{"compound": "MoO2Br2* + AlH2* → AlH2Br* + MoO2Br* on Mo(110)", "method": "rev-vdW-DF2", "remark": "this method puts whole depositions too far uphill", "reaction energy with each species adsorbed separately [eV]": 0.21}